Computed values

crystal, symmetry, system, theory, calculated smallest direct gap [eV]
HfSnO4, P21/c, "(001) surface, 8.1 Å film", PBE0@PBE, 4.634